DFT results

## surface reaction CH3OH* → CH2OH* + H* over Ru(10-15) in the presence of 1.8 adsorbed acac groups per nm², 1.69 nm² cell, acac: acetylacetonate
harmonic transition-state theory on RPBE//rev-vdW-DF2 results
log₁₀ of the forward rate constant kf (s⁻¹) at 200 °C: 3.0
log₁₀ of the forward rate constant kf (s⁻¹) at 300 °C: 4.7
log₁₀ of the forward rate constant kf (s⁻¹) at 400 °C: 5.9
common logarithm of the rate constant of the back reaction in s⁻¹ per site, at 300 °C and unit coverages: 3.2

## amorphous oxide of Ga and Zn in the atomic ratio 2:1, O atom (bonded to 3 Ga; 2.91 Å from the defect) at an O vacancy (charge +2; the missing O was bonded to 2 Ga and 1 Zn; nearest metals Zn at 1.7 Å, Ga at 2.2 Å, Ga at 2.6 Å, Ga at 3.1 Å and Zn at 3.1 Å)
HSE06 on r²SCAN geometries results
remark: such values missed their lab check; a learned potential made the glass; includes a lasting rearrangement of the glass; the sign means little, as η is near 1
C_Q (e²qQ/h) of ¹⁷O: 5.64 MHz

## amorphous oxide of In and Zn in the atomic ratio 1:3, In atom (bonded to 6 O at 2.10 to 2.51 Å), defect-free, quenched sample 6
LAK on r²SCAN geometries results
remark: such values missed their lab check, which had only other elements; a learned potential made the glass
¹¹⁵In quadrupole coupling C_Q (eQV_zz/h): 230 MHz

## step ZrF2* + H* -> ZrF* + HF* over Al-terminated D0₂₃ ZrAl3(110)
harmonic transition-state theory on RPBE//rev-vdW-DF2 results
remark: the saddle is only one stage's, and another may be higher; DFT didn't follow the whole path
log₁₀(k1/s⁻¹), forward step, per site with θ = 1 for each adsorbed reactant, T = 200 °C: -9.4
log₁₀(k1/s⁻¹), forward step, per site with θ = 1 for each adsorbed reactant, T = 300 °C: -5.3
log₁₀(k1/s⁻¹), forward step, per site with θ = 1 for each adsorbed reactant, T = 400 °C: -2.4
common logarithm of the rate constant of the back reaction in s⁻¹ per site, at 300 °C and unit coverages: 10.2